| compound | space group | functional | remark | result | measured |
|---|---|---|---|---|---|
| CuRuTa$_{2}$ | Cmmm | DFT (PBEsol) | - | ν$_{VRH}$ 0.357; longitudinal sound velocity v$_{l}$ (polycrystalline) 4.804 km/s; shear sound speed (polycrystalline) 2.268 km/s; elastic Debye temperature θ$_{D}$ 307.7 K | - |
| cubic K$_{2}$CsSb | - | DFT (PBEsol) | - | ν$_{VRH}$ 0.233; longitudinal sound velocity v$_{l}$ (polycrystalline) 2.739 km/s; shear sound speed (polycrystalline) 1.617 km/s; elastic Debye temperature θ$_{D}$ 157.1 K | - |
| B1 CaO | - | DFT (LDA) | - | ν$_{VRH}$ 0.225; longitudinal sound velocity v$_{l}$ (polycrystalline) 8.298 km/s; shear sound speed (polycrystalline) 4.942 km/s; elastic Debye temperature θ$_{D}$ 691.6 K | Poisson's ratio 0.212 (rock salt, 298 K, Hill average of single-crystal constants, ultrasonic pulse), longitudinal speed of sound 8.12 km/s (298 K), transverse speed of sound 4.928 km/s (rock salt, 298 K, Hill average of single-crystal constants, pulse ultrasonics), Debye temperature 674.9 K (rock salt, 298 K, from elastic constants, Hill average, pulse ultrasonics) |
| Mo3Pd | Pm-3n | DFT (PBEsol) | - | ν$_{VRH}$ 0.352; longitudinal sound velocity v$_{l}$ (polycrystalline) 5.981 km/s; shear sound speed (polycrystalline) 2.860 km/s; elastic Debye temperature θ$_{D}$ 387.4 K | - |
| Al$_{6}$GaBN$_{8}$ | F$\bar{4}$3m | DFT (PBEsol) | - | ν$_{VRH}$ 0.255; empirical-model Hv 18.69 GPa; longitudinal sound velocity v$_{l}$ (polycrystalline) 10.11 km/s; shear sound speed (polycrystalline) 5.801 km/s; elastic Debye temperature θ$_{D}$ 890.4 K | - |
| TaHf$_{3}$O | Pm$\bar{3}$m | DFT (PBEsol) | - | ν$_{VRH}$ 0.283; longitudinal sound velocity v$_{l}$ (polycrystalline) 4.500 km/s; shear sound speed (polycrystalline) 2.477 km/s; elastic Debye temperature θ$_{D}$ 319.3 K | - |
| YLaCd$_{4}$ | F$\bar{4}$3m | HSE03 | - | ν$_{VRH}$ 0.280; longitudinal sound velocity v$_{l}$ (polycrystalline) 3.563 km/s; shear sound speed (polycrystalline) 1.969 km/s; elastic Debye temperature θ$_{D}$ 222.0 K | - |
| Cu$_{4}$RuNb | F$\bar{4}$3m | DFT (PBEsol) | - | ν$_{VRH}$ 0.325; longitudinal sound velocity v$_{l}$ (polycrystalline) 5.777 km/s; shear sound speed (polycrystalline) 2.945 km/s; elastic Debye temperature θ$_{D}$ 423.9 K | - |
| CuPtWTi | Pmmm | DFT (PBEsol) | - | ν$_{VRH}$ 0.337; longitudinal sound velocity v$_{l}$ (polycrystalline) 4.880 km/s; shear sound speed (polycrystalline) 2.422 km/s; elastic Debye temperature θ$_{D}$ 334.1 K | - |
| Pt$_{3}$Co$_{3}$Mo$_{2}$CrTa$_{3}$ | P$\bar{1}$ | DFT (r2SCAN) | doubtful | ν$_{VRH}$ 0.298; longitudinal sound velocity v$_{l}$ (polycrystalline) 4.778 km/s; shear sound speed (polycrystalline) 2.564 km/s; elastic Debye temperature θ$_{D}$ 348.9 K | - |
| AuSr$_{2}$Sb | Fm$\bar{3}$m | DFT (PBEsol) | - | ν$_{VRH}$ 0.252; longitudinal sound velocity v$_{l}$ (polycrystalline) 3.320 km/s; shear sound speed (polycrystalline) 1.911 km/s; elastic Debye temperature θ$_{D}$ 204.8 K | - |
| PbTiSr$_{2}$O$_{6}$ | Fm$\bar{3}$m | DFT (PBEsol) | - | ν$_{VRH}$ 0.295; longitudinal sound velocity v$_{l}$ (polycrystalline) 6.173 km/s; shear sound speed (polycrystalline) 3.327 km/s; elastic Debye temperature θ$_{D}$ 466.5 K | - |
| Cu4Si | Im-3m | DFT (PBEsol) | - | ν$_{VRH}$ 0.334; longitudinal sound velocity v$_{l}$ (polycrystalline) 5.083 km/s; shear sound speed (polycrystalline) 2.538 km/s; elastic Debye temperature θ$_{D}$ 347.4 K | - |
| K$_{3}$TeO$_{4}$Cl | P$\bar{4}$3m | DFT (PBEsol) | - | ν$_{VRH}$ 0.285; longitudinal sound velocity v$_{l}$ (polycrystalline) 3.766 km/s; shear sound speed (polycrystalline) 2.064 km/s; elastic Debye temperature θ$_{D}$ 242.0 K | - |
| Au$_{3}$LaB | Pm$\bar{3}$m | DFT (PBEsol) | - | ν$_{VRH}$ 0.425; longitudinal sound velocity v$_{l}$ (polycrystalline) 3.413 km/s; shear sound speed (polycrystalline) 1.231 km/s; elastic Debye temperature θ$_{D}$ 157.2 K | - |
| PtCoRuW | Pmmm | DFT (PBEsol) | - | ν$_{VRH}$ 0.268; longitudinal sound velocity v$_{l}$ (polycrystalline) 5.713 km/s; shear sound speed (polycrystalline) 3.216 km/s; elastic Debye temperature θ$_{D}$ 448.3 K | - |